## K2GeO2S (C2/m)
r2SCAN results
average volume per atom: 21.6 Å^3/atom

## Zn2PtO4 (Imma)
r2SCAN results
average volume per atom: 11.2 Å^3/atom

## K₃O₈PaV₂ (C2/m)
r2SCAN results
average volume per atom: 16.6 Å^3/atom

## Na3SmEr2Te6 (C2/m)
r2SCAN+rVV10 results
average volume per atom: 31.0 Å^3/atom

## SrCa2F7 (C2/m)
r2SCAN results
average volume per atom: 14.7 Å^3/atom

## diphosphorus trisulfide (Pmn2₁)
r2SCAN+rVV10 results
average volume per atom: 24.8 Å^3/atom

## CoTa (P6₃/mmc)
r2SCAN results
average volume per atom: 13.9 Å^3/atom

## O₄Rb₄Zr (P-1)
r2SCAN results
average volume per atom: 23.0 Å^3/atom

## Cs2UO2(P2O7) (Pmmn)
r2SCAN results
average volume per atom: 18.0 Å^3/atom

## Ag₂Cs₃F₉Pd (P-3m1)
r2SCAN results
average volume per atom: 17.4 Å^3/atom

## Na₂ScSe₄Tb (P2/m)
r2SCAN results
average volume per atom: 24.4 Å^3/atom

## Ba₃Ga₄Ir₂ (C2/m)
r2SCAN results
average volume per atom: 26.2 Å^3/atom

## Au₃CuLa₂Zn₄ (P-4m2)
r2SCAN results
average volume per atom: 20.1 Å^3/atom

## Ho₂Li₃S₆Sm (C2/m)
r2SCAN results
average volume per atom: 20.6 Å^3/atom

## SbSc₃Te₂ (C2/c)
r2SCAN+rVV10 results
average volume per atom: 25.2 Å^3/atom

## Pt₃RhTe₈ (C2/m)
r2SCAN+rVV10 results
average volume per atom: 24.8 Å^3/atom